We ran HSE06 on the (101) surface plane of palladium arsenide Pd4As [P-42_1c] (7.6 Å thick) and found that its calculated Eg is 0.00 eV.
We ran r2SCAN on intermetallic TaPd2Cu [I4/mmm] and found that its calculated Eg is 0.00 eV.
When the (110) surface plane of intermetallic MgScZnIn [F-43m] (7.2 Å thick) is calculated with r2SCAN, the calculated Eg is 0.00 eV.
When the (100) surface plane of intermetallic BaMg2AgGa [I4mm] (7.0 Å thick) is calculated with vdW-DF2, the calculated Eg is 0.00 eV.
We ran r2SCAN on the lithium copper zirconium selenide LiCu3ZrSe4 [P-43m] and found that its calculated Eg is 1.96 eV.
When RhPt2Al3 [P4/mmm] is calculated with r2SCAN+SOC, the calculated Eg is 0.00 eV.
When a film with its surfaces parallel to the (001) planes of magnesium zinc oxide Mg2ZnO3 (approx. thickness: 13 Å, orientation: {100} (parent cubic basis), substitution: Cu for outermost Zn) is calculated with HSE12s, the calculated Eg is 0.00 eV.
We ran HSE06 on the (100) surface of PtPd4Cu4 [I4/mmm] (8.0 Å film) and found that its calculated Eg is 0.00 eV.
When the (10-11) surface plane of intermetallic Ta6Nb [R-3] (8.2 Å thick) is calculated with HSE12s, the calculated Eg is 0.00 eV.
When the (110) surface plane of intermetallic HfAg4Zn5 [P4/mmm] (8.7 Å thick) is calculated with HSE06, the calculated Eg is 0.00 eV.
We ran HISS on a film with its surfaces parallel to the (010) planes of intermetallic NbW (approx. thickness: 11 Å, orientation: {100} (parent cubic basis), substitution: Re for outermost W) and found that its calculated Eg is 0.00 eV.
When Sn4Ge6SiC [Cm] is calculated with r2SCAN+rVV10, the calculated Eg is 0.00 eV.
We ran PBEsol on the (110) surface plane of calcium zinc germanide Ca2Zn3Ge [Pmc2_1] (11.4 Å thick) and found that its calculated Eg is 0.00 eV.
When a (010) film of Zr2ZnAl (about 8 Å thick (on the ordered crystal's own axes), with Sn for the outermost Al) is calculated with r2SCAN, the calculated Eg is 0.00 eV.
When GaAlBaB2O7 [R3] is calculated with SCAN, the calculated Eg is 4.90 eV.
We ran MS1 on a film with its surfaces parallel to the (110) planes of intermetallic Mg4In3Ga2 (~8 Å thick, indexed on the ordered crystal's axes, outermost In replaced by Al) and found that its calculated Eg is 0.00 eV.